Simulation summary

r2SCAN+U run on Co2FeGeO6 (R3), at 300 K finished: phononic part of the thermal conductivity for heat flow along the crystallographic a axis = 17 W/mK, lattice thermal conductivity along [010] = 17 W/mK, lattice thermal conductivity along [001] = 14 W/mK
HSE06 + SOC run on BiPSnSr2 (P2_1/m, #11), valence-band holes finished: thermoelectric power at 600 K and a carrier density of 1e+18 cm⁻³ = 128 μV/K, thermoelectric power at 600 K and a carrier density of 1e+19 cm⁻³ = 355 μV/K, thermoelectric power at 600 K and a carrier density of 1e+20 cm⁻³ = 194 μV/K, thermoelectric power at 600 K and a carrier density of 1e+21 cm⁻³ = 58 μV/K
r2SCAN + SOC run on zircon-type lutetium vanadate, valence-band holes (remark: The holes are so heavy that they may hop rather than move in bands, which the calculation assumes) finished: thermoelectric power at room temperature and a carrier density of 1e+18 cm⁻³ = 798 μV/K, thermoelectric power at room temperature and a carrier density of 1e+19 cm⁻³ = 600 μV/K, thermoelectric power at room temperature and a carrier density of 1e+20 cm⁻³ = 402 μV/K, thermoelectric power at room temperature and a carrier density of 1e+21 cm⁻³ = 214 μV/K
r2SCAN + SOC run on half-Heusler HoNiSb, valence-band holes (remark: The undoped crystal's own electrons and holes change the coefficient by 10 μV/K or more up to 10¹⁹ per cm³ at 600 K and up to 10²⁰ at 900 K, and the second set's often at heavier doping and lower temperature too. Those values hang on the gap, and on giving electrons and holes the same relaxation time. In the DFT code and without spin-orbit coupling, HSE06 gives these bands a gap of 0.44 eV) finished: thermoelectric power at 900 K and a carrier density of 1e+18 cm⁻³ = 36 μV/K, thermoelectric power at 900 K and a carrier density of 1e+19 cm⁻³ = 108 μV/K, thermoelectric power at 900 K and a carrier density of 1e+20 cm⁻³ = 227 μV/K, thermoelectric power at 900 K and a carrier density of 1e+21 cm⁻³ = 95 μV/K